Calculated properties

crystal, system, functional, remark, result
amorphous Ga-Zn oxide (Ga:Zn = 1:1), "O atom (neighbours Ga at 1.84 Å (which has 4 O), Zn at 1.98 Å (4 O), Zn at 2.04 Å (4 O), Zn at 2.21 Å (4 O)), defect-free, quenched sample 1", r2SCAN meta-GGA, not checked against measurements; a learned potential made the glass, initial-state O 1s binding-energy shift (relative to its element's mean in the defect-free film) 0.20 eV
low-density amorphous InGaZnO4 (5.53 g/cm³), "O atom (bonded to 2 In and 1 Ga; 2.22 Å from the defect) at interstitial H (charge +1; as a hydroxyl; nearest metals In at 2.5 Å, Zn at 2.6 Å, In at 2.6 Å, Zn at 2.7 Å and Ga at 2.9 Å)", r2SCAN meta-GGA, "not checked against measurements; a learned potential made the glass; includes a lasting rearrangement of the glass; without the cell's charged background, about 0.2 eV higher per unit of positive charge; with the core hole its sign may differ", initial-state O 1s binding-energy shift (relative to its element's mean in the defect-free film) -0.15 eV; initial-state O 1s binding-energy shift (relative to the same atom without the defect) -0.17 eV
amorphous In-Ga-Zn-O (In:Ga:Zn = 2:2:1), "O atom (bonded to 2 In and 1 Ga; 3.97 Å from the defect) at interstitial H (charge +1; as a hydroxyl; nearest metals Ga at 2.4 Å, In at 2.5 Å, Zn at 2.8 Å, Ga at 2.9 Å and In at 3.4 Å)", r2SCAN meta-GGA, "not checked against measurements; a learned potential made the glass; without the cell's charged background, about 0.2 eV higher per unit of positive charge; with the core hole its sign may differ", initial-state O 1s binding-energy shift (relative to its element's mean in the defect-free film) 0.25 eV; initial-state O 1s binding-energy shift (relative to the same atom without the defect) -0.01 eV
amorphous In-Ga-Zn-O (In:Ga:Zn = 1:2:1), "O atom (bonded to 3 Ga; 3.04 Å from the defect) at interstitial H (charge +1; as a hydroxyl; nearest metals Zn at 2.5 Å, Zn at 2.5 Å, Zn at 2.5 Å, Ga at 3.2 Å and Ga at 3.2 Å)", r2SCAN meta-GGA, "not checked against measurements; a learned potential made the glass; without the cell's charged background, about 0.2 eV higher per unit of positive charge; with the core hole its sign may differ", initial-state O 1s binding-energy shift (relative to its element's mean in the defect-free film) 0.59 eV; initial-state O 1s binding-energy shift (relative to the same atom without the defect) 0.05 eV
amorphous In-Ga-Zn-O (In:Ga:Zn = 2:1:3), "O atom (bonded to 2 In and 1 Ga; 2.55 Å from the defect) at an O vacancy holding two H (charge 0; as two H on metals; the missing O was bonded to 1 In, 1 Ga and 2 Zn; nearest metals Ga at 1.9 Å, Zn at 2.1 Å, Zn at 2.1 Å, In at 2.4 Å and Zn at 3.3 Å)", r2SCAN meta-GGA, not checked against measurements; a learned potential made the glass; with the core hole its sign may differ, initial-state O 1s binding-energy shift (relative to its element's mean in the defect-free film) 0.02 eV; initial-state O 1s binding-energy shift (relative to the same atom without the defect) -0.21 eV
amorphous In-Ga-Zn oxide (In:Ga:Zn = 1:3:2), "O atom (bonded to 2 Ga and 1 Zn; 2.83 Å from the defect) at an O vacancy (charge +2; the missing O was bonded to 3 Ga; nearest metals Ga at 1.7 Å, Ga at 1.9 Å, Zn at 3.1 Å, Zn at 3.3 Å and Ga at 3.4 Å)", r2SCAN meta-GGA, "not checked against measurements; a learned potential made the glass; includes a lasting rearrangement of the glass; without the cell's charged background, about 0.2 eV higher per unit of positive charge; with the core hole its sign may differ", initial-state O 1s binding-energy shift (relative to its element's mean in the defect-free film) -0.53 eV; initial-state O 1s binding-energy shift (relative to the same atom without the defect) -0.48 eV
amorphous In-Ga-Zn-O (In:Ga:Zn = 4:1:1), "O atom (bonded to 2 In, 1 Ga and 1 Zn; to 1 In, 1 Ga and 1 Zn without the defect; 3.27 Å from the defect) at interstitial H (charge -1; as a hydroxyl; nearest metals Zn at 2.5 Å, In at 2.8 Å, In at 2.8 Å, Ga at 3.0 Å and Ga at 3.1 Å)", r2SCAN meta-GGA, "not checked against measurements; a learned potential made the glass; it may ionize in a larger cell; metals trap two of the electrons, and in HSE06 such forms are almost never as stable as charge +1; without the cell's charged background, about 0.2 eV higher per unit of positive charge; with the core hole its sign may differ", initial-state O 1s binding-energy shift (relative to its element's mean in the defect-free film) 0.25 eV; initial-state O 1s binding-energy shift (relative to the same atom without the defect) 0.10 eV
amorphous In-Ga-Zn-O (In:Ga:Zn = 1:1:4), "O atom (bonded to 1 Ga and 3 Zn; 2.90 Å from the defect) at an O vacancy holding one H (charge +1; as H on metal; the missing O was bonded to 1 In and 3 Zn; nearest metals Zn at 1.7 Å, Zn at 1.9 Å, In at 2.2 Å, Zn at 2.5 Å and Ga at 3.6 Å)", r2SCAN meta-GGA, "not checked against measurements; a learned potential made the glass; without the cell's charged background, about 0.2 eV higher per unit of positive charge; with the core hole its sign may differ", initial-state O 1s binding-energy shift (relative to its element's mean in the defect-free film) 0.18 eV; initial-state O 1s binding-energy shift (relative to the same atom without the defect) 0.08 eV
non-crystalline In-Ga oxide of metal composition In:Ga = 3:1, "O atom (bonded to 4 In; 2.38 Å from the defect) at an O vacancy (charge +2; the missing O was bonded to 4 In; nearest metals In at 2.3 Å, In at 2.3 Å, In at 2.5 Å, In at 3.0 Å and In at 3.2 Å)", r2SCAN meta-GGA, "not checked against measurements; a learned potential made the glass; includes a lasting rearrangement of the glass; without the cell's charged background, about 0.2 eV higher per unit of positive charge; with the core hole its sign may differ", initial-state O 1s binding-energy shift (relative to its element's mean in the defect-free film) 0.73 eV; initial-state O 1s binding-energy shift (relative to the same atom without the defect) 0.55 eV
non-crystalline In-Zn oxide of metal composition In:Zn = 5:1, "O atom (bonded to 4 In; 2.89 Å from the defect) at interstitial H (charge +1; as a hydroxyl; nearest metals In at 2.5 Å, In at 2.6 Å, In at 2.7 Å, In at 2.9 Å and In at 3.0 Å)", r2SCAN meta-GGA, "not checked against measurements; a learned potential made the glass; without the cell's charged background, about 0.2 eV higher per unit of positive charge; with the core hole its sign may differ", initial-state O 1s binding-energy shift (relative to its element's mean in the defect-free film) -0.28 eV; initial-state O 1s binding-energy shift (relative to the same atom without the defect) -0.09 eV
amorphous In-Ga-Zn-O (In:Ga:Zn = 1:1:2), "O atom (bonded to 1 In, 1 Ga and 2 Zn; 2.77 Å from the defect) at an O vacancy (charge 0; the missing O was bonded to 1 In and 3 Zn; nearest metals In at 1.6 Å, Zn at 1.8 Å, Zn at 2.3 Å, Zn at 2.4 Å and Ga at 3.6 Å)", r2SCAN meta-GGA, not checked against measurements; a learned potential made the glass; with the core hole its sign may differ, initial-state O 1s binding-energy shift (relative to its element's mean in the defect-free film) 0.49 eV; initial-state O 1s binding-energy shift (relative to the same atom without the defect) 0.35 eV
amorphous In-Ga-Zn oxide (In:Ga:Zn = 5:1:3), "O atom (bonded to 1 Ga and 2 Zn; 3.67 Å from the defect) at an O vacancy (charge 0; the missing O was bonded to 2 In and 2 Zn; nearest metals Zn at 1.7 Å, Zn at 1.8 Å, In at 2.4 Å, In at 2.7 Å and Zn at 2.7 Å)", r2SCAN meta-GGA, not checked against measurements; a learned potential made the glass; with the core hole its sign may differ, initial-state O 1s binding-energy shift (relative to its element's mean in the defect-free film) -0.65 eV; initial-state O 1s binding-energy shift (relative to the same atom without the defect) -0.03 eV
amorphous In-Ga-Zn oxide (In:Ga:Zn = 1:4:1), "O atom (bonded to 3 Ga; 2.76 Å from the defect) at interstitial H (charge -1; as H on metal; nearest metals Ga at 1.6 Å, Ga at 2.5 Å, In at 2.7 Å, Ga at 2.9 Å and Ga at 3.4 Å)", r2SCAN meta-GGA, "not checked against measurements; a learned potential made the glass; usually not the lowest form at this charge; without the cell's charged background, about 0.2 eV higher per unit of positive charge; with the core hole its sign may differ", initial-state O 1s binding-energy shift (relative to its element's mean in the defect-free film) -0.26 eV; initial-state O 1s binding-energy shift (relative to the same atom without the defect) -0.67 eV
non-crystalline Ga-Zn oxide of metal composition Ga:Zn = 2:1, "O atom (bonded to 2 Ga and 1 Zn; 3.31 Å from the defect) at interstitial H (charge -1; as a hydroxyl; nearest metals Ga at 2.4 Å, Zn at 2.4 Å, Ga at 2.7 Å, Ga at 2.9 Å and Ga at 2.9 Å)", r2SCAN meta-GGA, "not checked against measurements; a learned potential made the glass; metals trap two of the electrons, and in HSE06 such forms are almost never as stable as charge +1; includes a lasting rearrangement of the glass; without the cell's charged background, about 0.2 eV higher per unit of positive charge; with the core hole its sign may differ", initial-state O 1s binding-energy shift (relative to its element's mean in the defect-free film) 0.46 eV; initial-state O 1s binding-energy shift (relative to the same atom without the defect) 0.15 eV
amorphous In-Ga-Zn-O (In:Ga:Zn = 3:2:1), "O atom (bonded to 2 Ga and 2 Zn; 3.89 Å from the defect) at an O vacancy holding two H (charge 0; as two H on metals; the missing O was bonded to 2 In, 1 Ga and 1 Zn; nearest metals Zn at 1.9 Å, Ga at 2.1 Å, In at 2.5 Å, In at 3.1 Å and In at 3.6 Å)", r2SCAN meta-GGA, not checked against measurements; a learned potential made the glass; with the core hole its sign may differ, initial-state O 1s binding-energy shift (relative to its element's mean in the defect-free film) 0.42 eV; initial-state O 1s binding-energy shift (relative to the same atom without the defect) -0.02 eV
non-crystalline In-Ga oxide of metal composition In:Ga = 1:5, "O atom (bonded to 3 Ga; 2.71 Å from the defect) at interstitial H (charge -1; as a hydroxyl; nearest metals Ga at 2.4 Å, Ga at 2.4 Å, In at 2.5 Å, In at 2.6 Å and Ga at 3.0 Å)", r2SCAN meta-GGA, "not checked against measurements; a learned potential made the glass; metals trap two of the electrons, and in HSE06 such forms are almost never as stable as charge +1; without the cell's charged background, about 0.2 eV higher per unit of positive charge; with the core hole its sign may differ", initial-state O 1s binding-energy shift (relative to its element's mean in the defect-free film) 0.53 eV; initial-state O 1s binding-energy shift (relative to the same atom without the defect) -0.20 eV
non-crystalline In-Ga oxide of metal composition In:Ga = 1:2, "O atom (bonded to 3 Ga; to 1 In and 2 Ga without the defect; 2.37 Å from the defect) at an O vacancy holding two H (charge 0; as two H on metals; the missing O was bonded to 4 Ga; nearest metals Ga at 1.6 Å, Ga at 2.1 Å, Ga at 2.3 Å, Ga at 2.3 Å and Ga at 3.2 Å)", r2SCAN meta-GGA, not checked against measurements; a learned potential made the glass; with the core hole its sign may differ, initial-state O 1s binding-energy shift (relative to its element's mean in the defect-free film) 0.06 eV; initial-state O 1s binding-energy shift (relative to the same atom without the defect) 0.02 eV
amorphous In-Ga-Zn-O (In:Ga:Zn = 3:1:1), "O atom (bonded to 2 In, 1 Ga and 1 Zn; 2.22 Å from the defect) at an O vacancy holding one H (charge -1; as H on metal; the missing O was bonded to 2 In and 2 Zn; nearest metals Ga at 1.6 Å, In at 1.6 Å, Zn at 2.1 Å, Ga at 3.2 Å and Zn at 3.4 Å)", r2SCAN meta-GGA, "not checked against measurements; a learned potential made the glass; it may ionize in a larger cell; metals trap two of the electrons, and in HSE06 such forms are almost never as stable as charge +1; without the cell's charged background, about 0.2 eV higher per unit of positive charge; with the core hole its sign may differ", initial-state O 1s binding-energy shift (relative to its element's mean in the defect-free film) 0.41 eV; initial-state O 1s binding-energy shift (relative to the same atom without the defect) 0.01 eV
non-crystalline In-Zn oxide of metal composition In:Zn = 1:3, "O atom (bonded to 2 In and 2 Zn; 2.80 Å from the defect) at an O vacancy holding one H (charge -1; as H on metal; the missing O was bonded to 1 In and 3 Zn; nearest metals Zn at 1.5 Å, Zn at 2.0 Å, Zn at 2.1 Å, In at 2.1 Å and In at 3.5 Å)", r2SCAN meta-GGA, "not checked against measurements; a learned potential made the glass; it may ionize in a larger cell; metals trap two of the electrons, and in HSE06 such forms are almost never as stable as charge +1; without the cell's charged background, about 0.2 eV higher per unit of positive charge; with the core hole its sign may differ", initial-state O 1s binding-energy shift (relative to its element's mean in the defect-free film) -0.37 eV; initial-state O 1s binding-energy shift (relative to the same atom without the defect) 0.24 eV
amorphous In-Ga oxide (In:Ga = 1:1), "O atom (bonded to 1 In and 2 Ga; 3.73 Å from the defect) at interstitial H (charge -1; as a hydroxyl; nearest metals Ga at 2.3 Å, In at 2.5 Å, In at 2.8 Å, In at 3.1 Å and In at 3.4 Å)", r2SCAN meta-GGA, "not checked against measurements; a learned potential made the glass; metals trap two of the electrons, and in HSE06 such forms are almost never as stable as charge +1; includes a lasting rearrangement of the glass; without the cell's charged background, about 0.2 eV higher per unit of positive charge; with the core hole its sign may differ", initial-state O 1s binding-energy shift (relative to its element's mean in the defect-free film) 0.58 eV; initial-state O 1s binding-energy shift (relative to the same atom without the defect) 0.04 eV
non-crystalline In-Zn oxide of metal composition In:Zn = 1:5, "O atom (bonded to 1 In and 3 Zn; 3.44 Å from the defect) at an O vacancy (charge 0; the missing O was bonded to 1 In and 4 Zn; nearest metals Zn at 1.7 Å, Zn at 1.7 Å, In at 2.3 Å, Zn at 2.3 Å and Zn at 2.4 Å)", r2SCAN meta-GGA, not checked against measurements; a learned potential made the glass; it may ionize in a larger cell; with the core hole its sign may differ, initial-state O 1s binding-energy shift (relative to its element's mean in the defect-free film) 0.33 eV; initial-state O 1s binding-energy shift (relative to the same atom without the defect) -0.25 eV
amorphous In-Ga-Zn oxide (In:Ga:Zn = 4:2:3), "O atom (of a hydroxyl; neighbours Zn at 1.94 Å (which has 5 O), In at 2.11 Å (5 O); H at 1.017 Å; 1.02 Å from the defect) at interstitial H (charge +1; as a hydroxyl; nearest metals Zn at 2.3 Å, In at 2.4 Å, Ga at 2.5 Å, Zn at 2.7 Å and In at 3.0 Å)", r2SCAN meta-GGA, "not checked against measurements; a learned potential made the glass; includes a lasting rearrangement of the glass; without the cell's charged background, about 0.2 eV higher per unit of positive charge; with the core hole its sign may differ", initial-state O 1s binding-energy shift (relative to its element's mean in the defect-free film) 0.10 eV; initial-state O 1s binding-energy shift (relative to the same atom without the defect) 0.61 eV
non-crystalline Ga2O3, "O atom (bonded to 3 Ga; 2.67 Å from the defect) at an O vacancy holding one H (charge -1; as H on metal; the missing O was bonded to 3 Ga; nearest metals Ga at 1.7 Å, Ga at 1.9 Å, Ga at 2.2 Å, Ga at 2.7 Å and Ga at 3.2 Å)", r2SCAN meta-GGA, "not checked against measurements; a learned potential made the glass; metals trap two of the electrons, and in HSE06 such forms are almost never as stable as charge +1; without the cell's charged background, about 0.2 eV higher per unit of positive charge; with the core hole its sign may differ", initial-state O 1s binding-energy shift (relative to its element's mean in the defect-free film) -0.52 eV; initial-state O 1s binding-energy shift (relative to the same atom without the defect) 0.01 eV
amorphous In-Ga-Zn-O (In:Ga:Zn = 2:1:1), "O atom (bonded to 3 In and 1 Ga; 3.90 Å from the defect) at interstitial H (charge -1; as a hydroxyl; nearest metals In at 2.6 Å, In at 2.7 Å, Zn at 2.8 Å, Ga at 2.8 Å and Zn at 3.2 Å)", r2SCAN meta-GGA, "not checked against measurements; a learned potential made the glass; it may ionize in a larger cell; metals trap two of the electrons, and in HSE06 such forms are almost never as stable as charge +1; without the cell's charged background, about 0.2 eV higher per unit of positive charge; with the core hole its sign may differ", initial-state O 1s binding-energy shift (relative to its element's mean in the defect-free film) -0.21 eV; initial-state O 1s binding-energy shift (relative to the same atom without the defect) -0.02 eV